Computed values

| formula | case | theory | remark | result |
|---|---|---|---|---|
| amorphous SiO2 with 4.1×10¹⁴ OH/cm² | reaction O-H* + Ru(cymene)(chd) → O-Ru(chd)(cymene·H)* (Ru(cymene)(chd) = (1,3-cyclohexadiene)(p-cymene)ruthenium) at a full inhibitor layer of acetic acid (bound by AcOH + OH* → C2H3O2* + H2O; 3.4 per nm²), less one molecule per cell,, 1.45 nm² cell, gas at 10 Pa | transition-state theory on rev-vdW-DF2//r2SCAN+rVV10 | not checked against measurements; an unconfirmed saddle; one patch of a glass that a learned potential made; the slab has a lower form; with estimated vibrations | log10 of the rate constant from the adsorbed state in s⁻¹ at 250 °C -6.0 |
| pristine W(110) | reaction [C2H3O2]* + MoOF4 → F* + [C2H3O2]MoOF3* at a full inhibitor layer of acetic acid (bound by AcOH → C2H3O2* + ½ H2; 7.4 per nm²), 1.48 nm² cell, gas at 10 Pa | transition-state theory on rev-vdW-DF2//r2SCAN+rVV10 | not checked against measurements; a higher saddle may lie on the way; each molecule is taken to wait as the bound ion; from a constrained structure, not a true saddle; the adsorbed precursor is ionized, so this holds only at about one per cell; with estimated vibrations | log10 of the rate constant from the adsorbed state in s⁻¹ at 400 °C -8.0 |
| amorphous HfO2 with 6.7×10¹⁴ OH/cm² | reaction Hf(NEtMe)4 → HfC12H32N4(H)* (in which the surface's O-H bond parts, with what it took from the surface in brackets; Hf(NEtMe)4 = tetrakis(ethylmethylamido)hafnium) at a full inhibitor layer of acetylacetone (enol) (bound by Hacac + OH* → C5H7O2* + H2O; 3.3 per nm²), less one molecule per cell,, 1.19 nm² cell, gas at 10 Pa | transition-state theory on ωB97M-V//r2SCAN+rVV10 | not checked against measurements; crowded by its periodic images; one patch of a glass that a learned potential made; with estimated vibrations | log10 of the rate constant from the adsorbed state in s⁻¹ at 250 °C -0.9 |
| pristine Ru(0001) | reaction Ru(chd)(CO)3 → C9H7O3Ru* + H* (by C-H scission; Ru(chd)(CO)3 = tricarbonyl(1,3-cyclohexadiene)ruthenium) at a full inhibitor layer of acetylacetone (enol) (bound by Hacac → C5H7O2* + ½ H2; 2.5 per nm²), 1.57 nm² cell, gas at 10 Pa | transition-state theory on rev-vdW-DF2//r2SCAN+rVV10 | not checked against measurements; the inhibitors move aside, over an unknown barrier; with estimated vibrations | log10 of the rate constant from the adsorbed state in s⁻¹ at 250 °C -2.5 |
| amorphous Si3N4 with surface densities of 4.3 NH2 and 4.3 NH per nm² | reaction [C5H7O2]* + Hf(OiPr)4 → OiPr* + [C5H7O2]Hf(OiPr)3 (Hf(OiPr)4 = tetraisopropoxohafnium) at a full inhibitor layer of acetylacetone (enol) (bound by Hacac + NH2* → C5H7O2* + NH3; 3.4 per nm²), 1.16 nm² cell, gas at 10 Pa | transition-state theory on HSE06-D3(BJ)//r2SCAN+rVV10 | not checked against measurements; crowded by its periodic images; from a constrained structure, not a true saddle; its edge-sharing tetrahedra may be unusually reactive; one patch of a glass that a learned potential made; the slab has a lower form; with estimated vibrations | log10 of the rate constant from the adsorbed state in s⁻¹ at 250 °C -44.9 |
| pristine Mo(110) | reaction [C4H7O]* + MoCl5 → Cl* + [C4H7O]MoCl4* at a full inhibitor layer of butanal (bound by butanal → C4H7O* + ½ H2; 5.9 per nm²), less one molecule per cell,, 1.54 nm² cell, gas at 10 Pa | transition-state theory on optB88-vdW//r2SCAN+rVV10 | not checked against measurements; each molecule is taken to wait as the bound ion; from a constrained structure, not a true saddle; the adsorbed precursor is ionized, so this holds only at about one per cell; the rate leaves out the wait in a deeper state, so may be far too fast; the top may be a constrained point on the way into the layer; with estimated vibrations | log10 of the rate constant from the adsorbed state in s⁻¹ at 400 °C 9.5 |
| amorphous Al2O3 with 7.2 OH per nm² | reaction GeH4 → GeH3* + H*, 1.11 nm² cell, gas at 10 Pa | transition-state theory on ωB97M-V//r2SCAN+rVV10 | r2SCAN+rVV10 missed its lab check on sticking probabilities; includes a surface proton's move; one patch of a glass that a learned potential made; the slab has a lower form; with estimated vibrations | log10 of the rate constant from the adsorbed state in s⁻¹ at 250 °C -1.2 |
| Si(100) (2×1) reconstructed surface with every dimer atom capped by one H | reaction Si-H* + Hf(MeCp)2Me(OMe) → Si-Hf(MeCp)2Me* + MeOH (Hf(MeCp)2Me(OMe) = methoxo(methyl)bis(methylcyclopentadienyl)hafnium), 1.18 nm² cell, gas at 10 Pa | transition-state theory on optB88-vdW//r2SCAN+rVV10 | r2SCAN+rVV10 missed its lab check on sticking probabilities; a lower path may exist; the saddle may be that of another motion; with estimated vibrations | log10 of the rate constant from the adsorbed state in s⁻¹ at 250 °C -3.4 |